Calculated properties

When the aqueous conversion of [Ce(C2H4NO2)(H2O)7]²⁺ (tricapped trigonal prismatic, doublet, ligand bound by 2 carboxyl O) to [Ce(C2H4NO2)(H2O)7]²⁺ (square antiprismatic, doublet, ligand bound by 1 carboxyl O) (ligand, in any protonation state: glycinate) is calculated with LC-ωPBE-D3(BJ)/SMD//B3LYP-D4 with no outer waters (remark: not checked against measurements), the ΔG°(25 °C) is -4.2 kJ mol⁻¹.
When the aqueous conversion of [Al(H2P2O7)(H2O)5]⁺ (octahedral, singlet, ligand bound by 1 phosphoryl O, protonated at phosphoryl O ×2) to [Al(H2P2O7)(H2O)4]⁺ (octahedral, singlet, ligand bound by 2 phosphoryl O, protonated at phosphoryl O ×2) (balanced by liquid water; ligand, in any protonation state: pyrophosphate) is calculated with LC-ωPBE-D3(BJ)/SMD//B3LYP-D4 with no outer waters (remark: not checked against measurements), the ΔG°(25 °C) is -21.7 kJ mol⁻¹.
We ran ωB97M-V/SMD//B3LYP-D4 with no outer waters on the aqueous conversion of [MgF(H2O)5]⁺ (octahedral, singlet) to [MgF(H2O)4]⁺ (trigonal bipyramidal, singlet) (balanced by liquid water) (remark: not checked against measurements) and found that its ΔG°(25 °C) is 9.4 kJ mol⁻¹.
When the aqueous conversion of [LaF4(H2O)3]⁻ (distorted pentagonal bipyramidal, singlet) to [LaF4(H2O)]⁻ (trigonal bipyramidal, singlet) (balanced by liquid water) is calculated with LC-ωPBE-D3(BJ)/SMD//B3LYP-D4 with no outer waters (remark: not checked against measurements), the ΔG°(25 °C) is -21.6 kJ mol⁻¹.